DFT results

| compound | symmetry | case | method | remark | result |
|---|---|---|---|---|---|
| single Mo adatom at a triangular-microfacet step edge (B step) on the (0001) face of Ru | - | - | transition-state theory on PBEsol | the same calculation in r2SCAN+rVV10 missed its lab check on barriers; the prefactor is assumed, and may be tenfold off | per-path rate constant for interlayer exchange down the step at 25 °C 2200 s⁻¹; per-path rate constant for interlayer exchange down the step at 100 °C 150000 s⁻¹; per-path rate constant for interlayer exchange down the step at 250 °C 1.9e+07 s⁻¹; per-path rate constant for interlayer exchange down the step at 400 °C 2.8e+08 s⁻¹ |
| amorphous InGaZnO_x (In/Ga/Zn molar ratio 2/1/1) | - | Ga atom (neighbours O at 1.79, 1.85, 1.86 and 1.99 Å; nearest metal Zn at 2.88 Å; 2.07 Å from the defect) at an O vacancy (charge +2; the missing O was bonded to 1 In, 1 Ga and 1 Zn; nearest metals Ga at 2.1 Å, Zn at 2.1 Å, In at 2.3 Å, In at 3.7 Å and In at 3.8 Å) | HSE06 ΔSCF on r2SCAN geometries | not checked against measurements; a learned potential made the glass; without the cell's charged background, about 0.2 eV higher per unit of positive charge | Ga 2p core-level binding energy shift relative to the Ga average in the defect-free film 0.82 eV |
| indium gallium zinc oxide (InGaZnO4) | P2/m, monoclinic | vacancy–Si defect pair (V_Ga–Si_Ga), Ga and Zn ordered in rows, charge -2, atom: O with 1 Si at 1.60 Å and 2 Zn at 1.95 to 2.15 Å, 1.6 Å from the defect | r2SCAN | - | net Bader charge on O in the ground state -1.50 e; change in O Bader charge relative to the perfect crystal -0.20 e |
| beta-carborundum | - | Zr substitutional on C, q = +2, off-site relaxation to a geometry resembling Zr_i + neighboring vacancy, w/o free-carrier scattering | HSE06 (partly with r2SCAN force constants) + T-matrix and Boltzmann transport | the same calculation in r2SCAN missed its lab check on dopants that give free carriers; the defect's scattering is probably a little low; may not be converged in the phonon mesh; rough, as it's largely extrapolated to long waves; from a small supercell, whose images affect the defect strongly | lattice part of the thermal conductivity at 300 K with 1 × 10²¹ defects per cm³ 54.9 W m-1 K-1 |
| the gas-phase ligand exchange WH2Cp2 + Al(CH3)3 → WH(CH3)Cp2 + AlH(CH3)2 | - | - | PW6B95-D3(BJ)//ωB97X-D3(BJ) | not checked against measurements | heat of reaction ΔH at 298 K 75.7 kJ mol⁻¹ |
| reduction [SbF(OH)5]⁻ + 2 H⁺ + 2 e⁻ → [SbF(OH)3]⁻ + 2 H2O in aqueous solution | - | - | DLPNO-CCSD(T)/CBS//B3LYP-D4 plus ωB97M-V/SMD solvation with no outer waters | the same calculation in ωB97M-V/SMD missed its lab check; the method's mean absolute error on like measurements is 0.29 V | standard electrode potential relative to the standard hydrogen electrode (SHE) 0.40 V |
| a free-standing (101) film of 8 cation layers cut from polar orthorhombic (Pca21) ZrO2 | - | polar axis c, with 2 × (O replaced by 2 F) on each face per 37 Å² cell | r2SCAN+rVV10 | not checked against measurements; includes the effect of the field from its faces' net charge; it may have no barrier to the lower form; only metastable | excess energy normalised to surface area, averaged over both sides, taking the crystal and free HF and H2O at 0 K as zero -0.118 J m-2; excess energy over the bulk monoclinic (P21/c) polymorph and free HF and H2O molecules at 0 K 0.5 meV per cation; energy of the exchange reaction between the bare film and HF, evolving H2O, per O replaced by 2 F (negative if exothermic) -2.617 eV; energy relative to the most stable structure found for this film 69 meV per cation |
| MoO2Cl2* + B* -> MoO2Cl* + BCl* on Mo (110) | - | - | harmonic transition-state theory on rev-vdW-DF2 | this method missed its lab check on barriers | log10 of the forward rate coefficient in s⁻¹ per surface site at 200 °C, for unit coverages of the reactants 2.9; log10 of the forward rate coefficient in s⁻¹ per surface site at 300 °C, for unit coverages of the reactants 4.6; log10 of the forward rate coefficient in s⁻¹ per surface site at 400 °C, for unit coverages of the reactants 5.9; log10 of the reverse rate constant in s⁻¹ at 300 °C, per site at unit coverages 6.6 |
| fluorine-on-oxygen substitutional defect in amorphous indium-gallium-zinc oxide (In:Ga:Zn molar ratio of 5:1:6) | - | EF − E_CBM = 0, vs. ½F2 and ½O2 | r2SCAN | a learned potential made the glass; not checked against measurements; some sites trap no further electrons | standard deviation of the formation energy over sites, charge state +1 0.25 eV |
| nickel monosilicide (NiSi) | Pnma, orthorhombic | random vacancies on the Si sublattice, 3.1 defects per 100 lattice sites, i.e. 6% of the Si sublattice | PBEsol | a cell changed shape, which a film might not allow | shortest Si–Si distance 2.48 Å; minimum Si–Ni nearest-neighbor distance 2.20 Å; shortest Ni–Ni distance 2.53 Å |
| SiH2(NEt2)2 adsorbed on dried amorphous SiO2, with strained, exposed Si and 1.4 free OH per nm² | - | coverage 0.69 per nm², intact | HSE06-D3//r2SCAN+rVV10 | the same calculation in r2SCAN+rVV10 missed its lab check; one small patch, and a learned potential made the glass; the surface is metastable, as it has a lower form; at best metastable, as a reacted form is lower in r2SCAN+rVV10 | ΔE_ads (negative means binding) -1.85 eV |
| clean Cu(111) surface | - | reaction SiH2I2 → SiH2I* + I* at a full inhibitor layer of aniline (bound by aniline → C6H6N* + ½ H2; 5.4 per nm²), less one molecule per cell,, 1.48 nm² of surface per supercell | rev-vdW-DF2//r2SCAN+rVV10 | not checked against measurements | reaction energy with the products still adsorbed, referenced to the separated reactants -0.04 eV |
| gas-phase dissociative ionization e⁻ + Zn(allyl)Cl → ZnCl + allyl⁺ + 2 e⁻ | - | - | r2SCAN-D4//ωB97X-D3(BJ) | not checked against measurements | thermochemical onset at 0 K 10.54 eV |
| hafnon (hafnium orthosilicate) | - | H–H defect pair (H_i–H_i), charge 0, C2 symmetry, atom: the other of the defect's two H, with 1 H and 1 Hf as neighbours | r2SCAN | - | Einstein wavenumber ν̃_E in the stiffest direction with the remaining atoms held fixed 3186 cm⁻¹; Einstein wavenumber along the intermediate principal axis (all other atoms fixed) 1014 cm⁻¹; ν̃_E (softest axis, all other atoms fixed) 828 cm⁻¹ |
| SiO2/Si3N4 (model 2) | - | O atom (bonded to 2 Si at 1.69 to 1.70 Å with an angle of 115°; 2.3 Å from the defect's centre; 2.1 Å into the amorphous Si3N4 from the interface) at a Si dangling bond (backed by three N) (charge 0; spin moment 1 μB; 2.3 Å into the amorphous Si3N4 from the interface) in a stack | r2SCAN ΔSCF on HSE06 geometries | atoms' shifts narrowly missed their lab check; one small model of the interface; the mean of any spin-split line | change in the same atom's O 1s binding energy on introducing the defect 0.00 eV |
| monoclinic hafnium dioxide | P21/c, monoclinic | Y substitutional on Hf, charge -1, atom: Hf with 7 O at 2.03 to 2.25 Å, 3.3 Å from the defect | r2SCAN ΔSCF | such values missed their lab check, which had only other elements; the frozen core may make Hf's shifts 10 to 20% too large | Hf 4f binding energy shift with respect to the pristine bulk -0.31 eV; Hf 4f BE shift due to initial-state effects, relative to the perfect lattice -0.31 eV; final-state term of the Hf 4f CLS (referenced to the defect-free bulk) 0.00 eV |
| gas-phase reaction [In(OMe)3]2 → 2 In(OMe)3 | - | - | a collision-limit estimate on ωB97M-V//PBE0-D3(BJ) | not checked against measurements | upper-bound log10 k(p→∞) at 200 °C, with k in s⁻¹ -6.0; upper-bound log10 k(p→∞) at 300 °C, with k in s⁻¹ -1.7; upper-bound log10 k(p→∞) at 400 °C, with k in s⁻¹ 1.4 |
| one Ni-for-Si substitution 5.1 Å deep in PtSi(011) with Si termination | - | crystal axes b, a, c in order of increasing length | RPBE on rescaled rev-vdW-DF2 geometries | the same calculation in rev-vdW-DF2 missed its lab check on pure metals | formation energy of substitutional Ni with respect to elemental solid Si and ferromagnetic bulk Ni 0.91 eV |
| wurtzite GaN | P63mc | interstitial Ti, charge +1, spin 3/2, about C3v symmetry, nucleus: Ga with 4 N at 1.95 to 1.96 Å, 3.8 Å from the atom with the most spin, mean of 3 alike | r2SCAN on HSE06 geometries | the ground state is unsure | CQ(⁶⁹Ga) -2.56 MHz; net spin within the atom's Voronoi cell 0.011 electrons |
| hydroxylated (111)-oriented slab of bixbyite In2O3 with 3.4 bridged OH groups per nm² | - | surface In atom (bonded to 5 O, and to O of the adsorbate; 1.7 Å below the adsorbate-free surface's top heavy atom; one of 2 alike) beside the adsorbed product of the step O-H* + MoO2Cl2 → O-MoO2Cl* + HCl, adsorbed at an areal density of 0.56/nm² | r2SCAN ΔSCF on r2SCAN+rVV10 geometries | its lab check passed, but had no case like this; its calibration, in a metal, may not carry over; the product may have lower forms | In 3d5/2 BE (vs. E_vac of the adsorbate-free surface, one-point calibration to experiment) 448.57 eV |
| adsorbed NH + adsorbed O → adsorbed OH + adsorbed N over Ni(111) | - | - | r2SCAN+rVV10//rev-vdW-DF2 | the same calculation in rev-vdW-DF2 missed its lab check | transition-state energy relative to the separately adsorbed reactants 1.57 eV |
| CH3CH(CH3)OH* → CH3C(CH3)OH* + H* on Ir(111) | - | - | harmonic transition-state theory on optB88-vdW//rev-vdW-DF2 | the same calculation in rev-vdW-DF2 missed its lab check on barriers | log10(k1/s⁻¹), forward step, T = 200 °C 5.9; log10(k1/s⁻¹), forward step, T = 300 °C 7.3; log10(k1/s⁻¹), forward step, T = 400 °C 8.3; log10 of the reverse rate constant in s⁻¹ at 300 °C, per site at unit coverages 6.3; log10 of the reactive uptake coefficient per gas-surface collision at T = 300 °C -1.8 |
| Cu/β-Si3N4(0001) (single adatom, clean surface) | - | - | HSE06//r2SCAN+rVV10 | the same calculation in r2SCAN+rVV10 missed its lab check on barriers; the surface is metastable, as it has a lower form | surface migration energy by the hopping mechanism, easiest direction 0.562 eV |
| Si(111) with a single hydrogen atom chemisorbed on each first-layer silicon atom | - | etch step (*Si)GeHF2 + HF(g) + H2O(g) → *SiH + GeHF3(g) + H2O(g) (HF breaking the last Ge-Si back bond, with H2O as the proton's relay), simulation box with 1.15 nm² in-plane area | r2SCAN+rVV10 | - | change in zero-point energy from the adsorbed reactant to the transition state -0.11 eV; zero-point energy correction to the TS energy with respect to the isolated reactants 0.06 eV; zero-point vibrational energy (ZPVE) correction to the coadsorption energy of the two unreacted molecules 0.17 eV; ΔZPE of reaction (isolated reactants to isolated products) 0.01 eV |